Formula	Symmetry	Functional	Result
tetragonal SrLa2Te4	I-42d	r²SCAN+rVV10	mean Bader basin volume (Sr) 19.6 Å³; mean Bader basin volume (La) 23.3 Å³; mean Bader basin volume (Te) 41.3 Å³
tetragonal La2AuZn3Al4	P-4m2	r²SCAN	unscreened plasma energy of free electrons 4.59 eV; least unscreened plasma energy over polarisations 4.12 eV; lowest plasmon 13.04 eV; plasmonic quality −ε1/ε2 at 633 nm 0.04; sunlight absorbed by an opaque piece 40 %; daylight through a 10 nm film 20 %